Calculated properties

formula  space group  case  method  theoretical band gap [eV]  measured
orthorhombic SrScAgSSe2  Cmcm  (1 1 0) surface plane, film 11.5 angstroms in thickness  HSE06  2.32  -
Ti2CAs  R-3m  (11-20) surface, 9.5 Å film  HSE06  0.00  -
IrCuZnGa  I-4m2  (100) surface, 9.5 Å film  LDA+SOC  0.00  -
monoclinic In3GaTeSe2S  P2/m  -  HSE06+D3  1.19  -
monoclinic SiGe  P2_1/m  (0 1 0) surface plane, 3.9 Å thick hydrogen-passivated film  r²SCAN  2.40  Si0.5Ge0.5 (alloy, amorphous): optical gap 1.43 eV (film, hydrogenated a-Si,Ge:H, about 50 at.% Ge, magnetron sputtered, Tauc plot)
Ti3In3Al2  -  (10-10)-oriented film, ~13 Å thick, indexed on the ordered crystal's axes, outermost Al replaced by Rh  PBEsol  0.00  -
tetragonal KLiCrO4  I-4  (1 0 0) surface plane, film 13.8 angstroms in thickness  HSE06  4.52  -
hexagonal Ag5Se  P-62m  (10-10) surface plane, film 4.4 angstroms in thickness  r²SCAN  0.00  -
monoclinic PtPd3As  C2/m  -  HSE06  0.00  -
tetragonal Zr4NiAg  P4/mcc  -  PBEsol  0.00  -
hexagonal TiPtIn  P-62m  -  AM05  0.00  -
tetragonal Lu2Sc2Cu4O4Se3S  I4mm  -  HSE06  2.36  -
Ti2N2S  Cmc21  -  r2SCANh  2.14  -
FeCr2Se4  C2/m  (010) surface, 5.4 Å film  r²SCAN  0.00  -
monoclinic CeRuSn  C2/m  (0 1 0) surface plane, film 7.1 angstroms in thickness  HSE06  0.00  -
MgBiS2Br  -  (100)-oriented film, slab thickness of about 13 Å, surface indexed in the ordered cell  r²SCAN  1.55  -
orthorhombic V2Rh3  Immm  (0 0 1) surface plane, film 6.9 angstroms in thickness  PBEsol  0.00  -
rhombohedral LaYAsSb  R3m  (11-20) surface plane, film 4.3 angstroms in thickness  HSE06  1.40  -
monoclinic Mg3La3Cu3As2P4  Cm  -  HSE06  1.08  -
tetragonal Fe4Pt3Ni  P4/mmm  (1 1 0) surface plane, film 5.6 angstroms in thickness  HSE06  0.00  -
orthorhombic Tl2S2Te  Cmc2_1  (1 1 0) surface plane, film 17.8 angstroms in thickness  HSE06  1.41  -
tetragonal CaNi2Ga2  I4/mmm  (1 0 0) surface plane, film 6.1 angstroms in thickness  r²SCAN  0.00  -
Ba2NiCu  R3m  (11-20) surface, 8.6 Å film  SOGGA  0.00  -
tetragonal In3BiTe4  I4/mmm  (1 0 0) surface plane, film 12.5 angstroms in thickness  r²SCAN  0.00  -
Al2SiGeO6  P31m  -  HSE12  6.60  -
tetragonal Fr5HF4  I4/m  (0 0 1) surface plane, film 6.1 angstroms in thickness  r2SCAN+D4  2.94  -
Co4AgAl5  P4/mmm  -  HSE06  0.00  -
tetragonal Pd3Au  I4/mmm  (1 0 0) surface plane, film 5.9 angstroms in thickness  v2-sregTM  0.00  -
tetragonal Li2RaGeSe4  I-42m  -  N12-SX  2.50  -
LaCoAl  P21/c  -  r2SCAN+rVV10  0.00  -
orthorhombic BiNO4  Aem2  2D slab, layer number N = 1  SG4  2.89  -
rhombohedral Ir2Pd3  R-3m  (10-11) surface plane, film 4.7 angstroms in thickness  HSE06  0.00  -